Q: What does DFT-r2SCAN give for monoclinic Ca3TiO5 (P21) (spin polarisation off)?
A: The theoretical least direct gap is 3.35 eV.

Task: estimate the DFT-r2SCAN result for orthorhombic GaTiN (Cmcm).
Answer: density 5.76 g/cm³, energy above competing phases 66 meV/atom, cohesive energy 5.33 eV/atom and states at Fermi level 0.34 per eV per atom

Task: estimate the DFT-r2SCAN result for cubic SmNi3Al4O12 (Im-3) (remark: 4f moments left out).
Answer: largest atomic moment 0.85 μB, magnetisation 0.19 T and lead of parallel spins over the best other order 1 meV per magnetic atom

Task: estimate the DFT-r2SCAN result for L10 NiPt (P4/mmm).
Answer: volume 13.2 Å³ per atom

Task: estimate the DFT-r2SCAN result for monoclinic FeCoAs2 (P21/m).
Answer: net moment 0.00 μB per atom

Task: estimate the r²SCAN+U result for monoclinic Co2Au2O5 (C2/m).
Answer: volume 11.8 Å³ per atom

Q: What does DFT-r2SCAN give for PdRu2O4 (Pmn21)?
A: The largest atomic moment is 0.93 μB, the magnetisation is 0.03 T and the size of the spin polarisation at Fermi level is 4 %.

Q: What does DFT-HSE06 give for orthorhombic CsPbBi (Pnma)?
A: The theoretical least direct gap is 1.14 eV and the theoretical band gap with spin-orbit coupling is 0.99 eV.

Task: estimate the PBEsol+DMFT at 600 K with a fixed double counting result for LaTiN2 (P4/nmm) (double counting: fixed, bands: pbesol, kelvin: 600).
Answer: magnetic ions' share of the states at the poorer edge of the gap by DMFT, taken as 0 if there is no gap or a wide band sets it 0.00 %

Task: estimate the r²SCAN+DMFT at 600 K with a fixed double counting, paramagnetic result for trigonal Co2Rh3 (P-3m1) (double counting: fixed, bands: r2scan, kelvin: 600).
Answer: paramagnet's gap by DMFT 0.0 eV, paramagnet's largest lasting local moment along one axis by DMFT 0.73 μB and largest instantaneous local moment along one axis by DMFT 1.63 μB

Q: What does DFT-r2SCAN give for tetragonal ordered ZnTe0.75Se0.25 (I-42m)?
A: The energy of formation is -0.63 eV per atom.

Task: estimate the DFT-r2SCAN result for Fe7Co8Sn (I4/mmm).
Answer: bulk modulus 190 GPa